Computed values

unsupported 2-cation-layer (111) slab cleaved from ferroelectric o-HfO2 (Pca21), 4 × (2 F in place of one O) on each side of the 45 Å² cell, polar c-axis, sides named by the as-cut polarization direction | LDA on r2SCAN+rVV10 geometries (remark: not checked against measurements; the film left that phase as it relaxed, and what it became depends on the search; the phase may yet survive in DFT) | excess energy per surface area (mean of both faces, relative to the crystal and free HF and H2O at 0 K) -1.097 J/m² | energy relative to the bulk monoclinic (P21/c) phase and free HF and H2O at 0 K -720.6 meV per cation | energy change from the bare film (per O replaced by 2 F, taking up HF and giving off H2O, negative if favorable) -1.838 eV | vacuum level at the polarization's positive face minus that at its negative face -0.24 eV
unsupported 3-cation-layer (100) slab cleaved from ferroelectric o-Hf0.5Zr0.5O2 (Pca21), adsorbate-free, polar axis c, Hf and Zr ordered in alternate layers, +/− faces defined by the as-cleaved polarization | one-shot HSE06 on r2SCAN+rVV10 orbitals and geometries (remark: not checked against measurements; the film left that phase as it relaxed, and what it became depends on the search) | excess energy per surface area (mean of both faces, relative to the crystal) 1.336 J/m² | energy relative to the bulk monoclinic (P21/c) phase 774.8 meV per cation
a free-standing (101) film of 8 cation layers cut from polar orthorhombic (Pca21) ZrO2, polar axis c, bare | PBEsol on r2SCAN+rVV10 geometries (remark: not checked against measurements; includes the effect of the field from its faces' net charge; it may have no barrier to the lower form; only metastable) | excess energy per surface area (mean of both faces, relative to the crystal) 1.784 J/m² | energy relative to the bulk monoclinic (P21/c) phase 568.3 meV per cation